First-principles data

MS-PBEl run on rock salt zirconium mononitride, tantalum at the zirconium position (Ta_Zr), substituted fraction x = 1/27 (remark: doubtful: it includes the strain energy of another functional's geometry) finished: substitution energy E_sub = 2.1 eV